DFT results

Li3SbO4 (space group #13), (010) face, d_slab = 12.2 Å
functional: EV93
ionisation energy: 5.79 eV

double perovskite NbInSr2O6 (space group #14), (010) face, d_slab = 5.8 Å
functional: r²SCAN+D3(BJ)-ATM
ionisation energy: 5.11 eV

NpSeO5, N replacing O (site 3 of 3) in a sheet, dopant: N, 5%
functional: HSE06 hybrid DFT
remark: doubtful
ionisation energy: 7.89 eV

HgNO3I (space group Pnma), sheet, 2 layers
functional: r²SCAN+D3(BJ)
ionisation energy: 6.85 eV

Mg2SeI2, Te replacing Se in a sheet, sublattice concentration 1/9
functional: HSE06 hybrid DFT
ionisation energy: 6.73 eV

Pb2CaBr6 (space group #12), 2D sheet, layer count 2
functional: MS1
ionisation energy: 7.08 eV

Sb2S2Te (space group #166), 2D sheet, 1L
functional: r²SCAN+D4
ionisation energy: 6.04 eV

Cs2KIrF6 (space group Fm-3m), (110) surface, 12.8 Å film
functional: WC
ionisation energy: 3.61 eV

Cu2SiSeTe2 (space group #36), (010) face, d_slab = 3.5 Å
functional: WC
ionisation energy: 4.81 eV

wolframite-type VInO4, (001) face, d_slab = 4.9 Å
functional: N12
ionisation energy: 8.03 eV

Lu2S2Te (space group #71), (010) face, d_slab = 7.8 Å
functional: DFT-LDA
ionisation energy: 5.62 eV

kermesite (Sb2OS2), 2D sheet, 1L
functional: r²SCAN+D3(BJ)
ionisation energy: 5.53 eV